Simulation summary

GGA-PBEsol predicts that the band of the scissor of SiH2 bonded to N and O (one mode per cell) at the reacting site after the step O-SiMe3* + SiH2(NEt2)2 → O-SiH2(NEt2)* + SiMe3(NEt2) (earlier: SiMe3(NMe2) binds at O-H and loses NMe2 as HNMe2) on Q³ α-cristobalite SiO2(101) surface (4.9 SiOH nm⁻²) (1.6 nm² surface cell) (remark: not checked against measurements; the product may have lower forms; rough, from few k-points) has an infrared intensity (per cell, summed over both in-plane directions) of 37 km/mol.
ωB97X-D3(BJ) predicts that the gas-phase protolysis InCp + CH3OH → In(CH3O) + CpH has a reaction entropy at 298 K and 1 bar of 27.2 J/(mol K) and a zero-point contribution to the reaction enthalpy of -3.2 kJ/mol.
r²SCAN on HSE06 geometries gives a pair made of substitutional Si on the La site and substitutional F on the O site in hexagonal lanthana (+1 charge state, spin-1/2, at the O site with 6 La neighbors at an average distance of 2.73 Å, near-C1 symmetry) (remark: this charge is never the stable one; the cell is far too small for this state) a net spin on all the F atoms of 0.00 electrons, a net spin on all the La atoms of 0.57 electrons, a net spin on all the O atoms of 0.42 electrons and a net spin on all the Si atoms of 0.00 electrons.
TASK on r²SCAN geometries gives InN (space group P6_3mc) doped with 8.9×10²⁰ cm⁻³ of Si replacing 2.78% of the In atoms (neutral dopants in a periodic supercell, undoped r2SCAN lattice parameters, without SOC) (remark: not checked against measurements) a shift of the valence band edge on doping (aligned at the host's cores) of -0.033 eV, a spectral weight kept by the valence band edge of 89 %, a share of the valence band edge on Si of 0.1 %, a shift of the conduction band edge on doping (aligned at the host's cores) of -0.070 eV, a spectral weight kept by the conduction band edge of 99 % and a share of the conduction band edge on Si of 0.9 %.
r²SCAN with half a core hole predicts that an O atom (neighbours Ga at 1.85 Å (which has 4 O), In at 2.02 Å (5 O), In at 2.08 Å (5 O)) in underdense amorphous InGaZnO4 of density 5.24 g/cm³ (pristine, quenched model 6, 1 eV broadening, energies calibrated against the measured ZnO peak) (remark: not checked against measurements; a learned potential made the glass) has a peak cross-section of the O K-edge absorption (1st of 2 peaks) of 0.76 Mb and a peak cross-section of the O K-edge absorption (2nd of 2 peaks) of 1.26 Mb.
r²SCAN on HSE06 geometries predicts that a pair made of substitutional La on the Hf site and substitutional C on the O site in HfO2 (hafnia) [Pca21] (charge 0, spin 1/2, on the O site with 4 Hf at a mean 2.18 Å, about C1 symmetry, nucleus: O with 4 Hf at 2.13 to 2.40 Å, 2.52 Å from the atom with the most spin) (remark: the electron may be partly the host's own) has a quadrupole coupling eQVzz/h of ¹⁷O of -1.02 MHz and a net spin on the atom (in its Voronoi cell) of 0.050 electrons.
r²SCAN ΔSCF gives a pair made of a vacant O site and substitutional Mg on the Zr site in baddeleyite (zirconium dioxide) (charge -2, on the O site with 4 Zr at 2.15 to 2.27 Å, atom: Zr with 6 O at 2.09 to 2.22 Å, 2.1 Å from the defect) (remark: such values missed their lab check, which had only other elements) a core-level Zr 3d binding-energy shift (relative to the perfect crystal) of -1.43 eV, an initial-state part of the Zr 3d shift (relative to the perfect crystal) of -0.85 eV and a final-state (screening) part of the Zr 3d shift (relative to the perfect crystal) of -0.58 eV.
r²SCAN predicts that an O atom (bonded to 4 Zn; 3.08 Å from the defect) at an O vacancy (charge +2; the missing O was bonded to 1 In and 3 Zn; nearest metals Zn at 2.2 Å, Zn at 2.2 Å, In at 2.6 Å, Zn at 2.6 Å and Zn at 3.5 Å) in amorphous In-Zn oxide (In:Zn = 1:3) (remark: not checked against measurements; a learned potential made the glass; without the cell's charged background, about 0.2 eV higher per unit of positive charge; with the core hole its sign may differ) has an initial-state O 1s binding-energy shift (relative to its element's mean in the defect-free film) of 0.64 eV and an initial-state O 1s binding-energy shift (relative to the same atom without the defect) of 0.31 eV.
rev-vdW-DF2 predicts that an ordered monolayer of the carboxylic acid C19H38O2 (R-COOH → RCOO* + ½ H2, R = octadecyl) on clean NiAl(110) (Γ = 3.46 molecules nm⁻², 2/cell) (remark: this kind of calculation missed its lab check) has a monolayer thickness (from the uncoated surface's top atom to the molecules', not counting H) of 17.0 Å.
HSE predicts that a pair made of substitutional S on the N site and substitutional Ca on the Al site in wurtzite aluminum nitride [P63mc] (charge +1, spin 1/2, about Cs symmetry, nucleus: S with 3 Al at 2.18 to 2.19 Å and 1 Ca at 2.47 Å, part of the defect, 3.52 Å from the atom with the most spin) (remark: the isotropic part lacks core polarization) has an isotropic ³³S hyperfine coupling a of -0.43 MHz and an axial ³³S hyperfine coupling b (A∥ = a + 2b) of 0.41 MHz.
r²SCAN gives As replacing Ga near the interface between an Al2O3 overlayer and cation-terminated In0.5Ga0.5As(001) (0.6 Å into the In0.5Ga0.5As from interface 1, the upper cation-terminated (001) face of In0.5Ga0.5As against Al2O3, at a site bonded to 2 As + 2 O, Fermi level at the VBM of In0.5Ga0.5As, against grey As and α-Ga) (remark: one site in one model; not converged with the cell's size; not checked against measurements) a formation energy (charge +1) of 1.85 eV and a formation energy (charge 0) of 1.84 eV.
HSE06 on r²SCAN geometries predicts that an O atom (bonded to 2 In, 1 Ga and 1 Zn; 2.60 Å from the defect) at an O vacancy with one H 2.3 Å away (charge -1; as H on metal; the missing O was bonded to 2 In and 1 Zn; the metals nearest to the vacant site are In at 1.6 Å, In at 1.8 Å, Zn at 2.3 Å, Zn at 2.8 Å and Zn at 3.3 Å) in amorphous mixed oxide of indium, gallium and zinc in the atomic proportions 2:1:2 (remark: such values missed their lab check; a learned potential made the glass; metals trap two of the electrons, and in HSE06 such forms are almost never as stable as charge +1) has a quadrupole coupling C_Q of ¹⁷O of -3.10 MHz.
r²SCAN predicts that an O atom (bonded to 1 Ga and 3 Zn; 3.27 Å from the defect) at interstitial H (charge -1; as a hydroxyl; nearest metals Zn at 2.4 Å, Zn at 2.4 Å, Ga at 2.5 Å, Zn at 2.9 Å and Zn at 3.1 Å) in a-GaZnO (Ga:Zn = 1:2) (remark: such values missed their lab check; a learned potential made the glass; metals trap two of the electrons, and in HSE06 such forms are almost never as stable as charge +1; includes a lasting rearrangement of the glass) has a quadrupole coupling C_Q of ¹⁷O of -2.91 MHz and a field-gradient asymmetry η of 0.37.
rev-vdW-DF2 gives the reaction CH3N* → CH3* + N* on Al/Cu-terminated η2-CuAl(001) (axes b < c < a) a C-N distance in the transition state (breaking bond) of 2.09 Å, a magnitude of the transition state's imaginary frequency (rigid slab) of 565 cm-1, a net Bader charge on the adsorbate in the transition state of -1.78 e and a zero-point correction to the forward barrier of -0.11 eV.
HSE gives substitutional Pd on the Y site in Al3N4Y [Cm] (ordered alloy, chemical potentials referenced to the elemental phases) (remark: a hybrid suits this metal reservoir poorly; not checked against measurements) a formation energy with Fermi level in mid gap of 5.46 eV, a most stable charge with Fermi level in mid gap of -1 e, a formation energy with Fermi level at valence band top (charge +3) of 3.37 eV, a formation energy with Fermi level at valence band top (charge +1) of 4.34 eV, a formation energy with Fermi level at valence band top (charge 0) of 5.51 eV and a formation energy with Fermi level at valence band top (charge -1) of 7.33 eV.
harmonic transition-state theory on optB88-vdW//rev-vdW-DF2 predicts that the reaction Ir(MeCp)(cod)* → Ir(cyclo[C(CH2)CHCHCHCH])(cod)* + H* on Ir(111) precovered with 7.4 O per nm² (1.61 nm² cell, cod: 1,5-cyclooctadiene) (remark: the same calculation in rev-vdW-DF2 missed its lab check on clean surfaces' barriers; includes a transfer of charge that depends on the cell, and is probably overstated; may be too fast, as any rise to the separated fragments isn't counted) has a log10 of the forward rate constant in s⁻¹ (200 °C) of -0.1, a log10 of the forward rate constant in s⁻¹ (300 °C) of 1.9 and a log10 of the forward rate constant in s⁻¹ (400 °C) of 3.4.
RPBE ΔSCF on r²SCAN+rVV10 geometries gives a Cl atom (in AlCl2; bonded to Al; one of 2 alike) of reacted AlMeCl2 (split into AlCl2 (on Co) and CH3 (on Si)) on bare CoSi2(111), ending in a Si-Co-Si trilayer (coverage 0.91 per nm²) (remark: not checked against measurements; other products may be lower) a core-level Cl 2p3/2 binding-energy shift (relative to Cl bonded to Al in gaseous AlMeCl2, after adding the adsorbate-free surface's work function) of -2.45 eV.
ωB97M-V//ωB97X-D3(BJ) predicts that gaseous Co(acac)(CO)⁻ (anion of: (acetylacetonato)(carbonyl)cobalt) (remark: spin-contaminated) has a ground-state spin multiplicity of 2.
r²SCAN+rVV10//rev-vdW-DF2 gives SiH3 adsorbed on Co/Si-terminated CoSi(100) precovered with 1.9 (EtCp) per nm² (1.56 nm² cell) (remark: the same calculation in rev-vdW-DF2 missed its lab check on clean surfaces; the slab's lower magnetic state isn't used) a formation energy (against SiH4(g) and H2(g)) of -1.52 eV.
r²SCAN+rVV10 gives wurtzite ZnO with Cd on 25% of the cation sites ((0001) film at -1% biaxial strain, one quasi-random Zn36Cd12O48 cell) a mean in-plane stress (positive if tensile) of -1.7 GPa.
r²SCAN predicts that Mn transport along the (11-22)/[1-100] symmetric tilt grain boundary in hexagonal close-packed Ru (remark: this method missed its lab check) has a segregation energy from its most stable site in bulk Ru (negative if bound) of -0.18 eV.
r²SCAN predicts that an O atom (bonded to 2 In and 1 Zn; 3.61 Å from the defect) at an O vacancy (charge +2; the missing O was bonded to 1 In, 2 Ga and 1 Zn; nearest metals In at 2.3 Å, Ga at 2.3 Å, Ga at 2.4 Å, Zn at 2.9 Å and Ga at 3.0 Å) in amorphous mixed oxide of indium, gallium and zinc in the atomic proportions 3:2:1 (remark: such values missed their lab check; a learned potential made the glass) has a quadrupole coupling C_Q of ¹⁷O of 3.65 MHz and a field-gradient asymmetry η of 0.70.
rev-vdW-DF2 gives HCOOH on I/Mo(321) at an I precoverage of 5.4 atoms/nm² (supercell area of 1.11 nm²) (remark: the layer rearranges into a higher form than its reference, and a lower one may exist) a net Bader charge on the adsorbate of -1.01 e, a work function change on adsorption of 0.02 eV and a highest harmonic wavenumber of the adsorbate of 3244 cm-1.
r²SCAN + harmonic transition-state theory predicts that V_O near the interface of orthorhombic Hf0.5Zr0.5O2 with its (100) face on amorphous SiO2 (5.0 Å into the amorphous SiO2 from interface 1, total charge 0, reaction: Si-Si + HF → Si-F + H-Si) (remark: one path at one site in one model; may include a change elsewhere in the stack; only H's modes are counted; no tunnelling; not checked against measurements) has a kinetic isotope effect on the forward rate, hydrogen over deuterium (at 125 °C) of 4.0, a kinetic isotope effect on the forward rate, hydrogen over deuterium (at 400 °C) of 2.4, a kinetic isotope effect on the reverse rate, hydrogen over deuterium (at 125 °C) of 2.6 and a kinetic isotope effect on the reverse rate, hydrogen over deuterium (at 400 °C) of 1.9.